compound & case & theory & remark & result \\
\hline
non-crystalline In–Ga–Zn oxide with [In]:[Ga]:[Zn] = 1:1:2 & Zn atom (bonded to 4 O; to 5 O without the defect; 2.42 Å from the defect) at an O vacancy (charge +2; the missing O was bonded to 1 In, 1 Ga and 2 Zn; nearest metals Zn at 2.4 Å, In at 2.5 Å, Zn at 2.7 Å, Zn at 2.9 Å and Ga at 3.0 Å) & r²SCAN & not checked against measurements; a learned potential made the glass; includes a lasting rearrangement of the glass; without the cell's charged background, about 0.2 eV higher per unit of positive charge; with the core hole its sign may differ & Zn 1s binding energy shift without final-state effects, relative to the Zn average in the defect-free film 0.45 eV; initial-state zinc 1s core-electron binding energy minus that of the same atom without the defect 0.64 eV \\
amorphous SiO$_{2}$ film surface with an areal OH density of 4.1/nm² & RuO4 adsorbed on a full inhibitor layer of benzotriazole (bound by benzotriazole + OH* → C6H4N3* + H2O; 2.1 per nm²), less one molecule per cell,, 1.45 nm² surface unit cell & transition-state theory on r2SCAN+rVV10 & not checked against measurements; one patch of a glass that a learned potential made; the reference layer relaxed to a lower form; the slab has a lower form; with estimated vibrations & Arrhenius E$_{a}$ for molecular desorption at 250 °C 0.38 eV; log10(A$_{des}$ / s⁻¹) for molecular desorption at 250 °C 15.4; log10[k$_{des}$,mol (s⁻¹)] at 150 °C 10.9; log10[k$_{des}$,mol (s⁻¹)] at 250 °C 11.7; log10[k$_{des}$,mol (s⁻¹)] at 350 °C 12.3 \\